Crystal & Symmetry & Case & Functional & Remark & Result \\
\hline
In4Se3S & P3m1, trigonal & I_Se center (site 1 of 3), sublattice concentration 1/12 & DFT (LDA) & doubtful & total spin moment per cell 0.000 μB; maximum site-projected spin moment 0.000 μB \\
zinc-blende InSb & - & Ge_Sb center, sublattice concentration 1/16 & DFT (PBE) & doubtful & total spin moment per cell 0.263 μB; maximum site-projected spin moment 0.018 μB \\
Zr3GeO8 & I-42m, tetragonal & substitutional vanadium on the Zr site (4-fold site), 16.7% V substitution & LAK & - & total spin moment per cell 1 μB; maximum site-projected spin moment 0.986 μB \\
tungsten molybdenum oxide (WMoO6) & P4mm, tetragonal & Nb_W center, sublattice concentration 1/4 & DFT (PBEsol) & doubtful & total spin moment per cell 0.105 μB; maximum site-projected spin moment 0.007 μB \\
calcium zinc oxide (CaZnO2) & P3m1, trigonal & Cl_O center (site 6 of 6), 4.17% Cl substitution & DFT (PBEsol) & doubtful: the moment doesn't fit the electron count, so bands are partly filled on this k-mesh & total spin moment per cell 0.555 μB; maximum site-projected spin moment 0.020 μB \\
Ge2N2O & Cm, monoclinic & P_O center, sublattice concentration 1/6 & AM05 & - & total spin moment per cell 1 μB; maximum site-projected spin moment 0.351 μB \\
FeCaP2O7 & P-1, triclinic & Ge_P center (site 1 of 2), sublattice concentration 1/8 & DFT (PBEsol) & - & total spin moment per cell 17 μB; maximum site-projected spin moment 3.511 μB \\
manganese indium aluminum oxide (MnInAlO4) & Imma, orthorhombic & V_O^0 center (next to 2 Al, 1 In and 1 Mn), 28-site supercell & DFT (PBE) & not the ground state & total spin moment per cell 20 μB; maximum site-projected spin moment 4.578 μB \\
ZnSiN2 & R3m & neutral Zn vacancy, 28-atom cell & DFT (PBEsol) & doubtful: the moment doesn't fit the electron count, so bands are partly filled on this k-mesh & total spin moment per cell 0.949 μB; maximum site-projected spin moment 0.144 μB \\
magnesium zinc oxide (Mg2Zn3O5) & R-3m, rhombohedral & Ag_Zn center (site 2 of 2), sublattice concentration 1/12 & PBEsol+U & - & total spin moment per cell 0.989 μB; maximum site-projected spin moment 0.343 μB \\
CrSiTe3 & R-3, rhombohedral & I_Te center, sublattice concentration 1/18 & r2SCAN+rVV10 & doubtful & total spin moment per cell 19 μB \\
marcasite FeS2 & Pnnm & Cl substituting for S, 1 in 16 & DFT (LDA) & doubtful: the moment doesn't fit the electron count, so bands are partly filled on this k-mesh & total spin moment per cell 0.782 μB; maximum site-projected spin moment 0.164 μB \\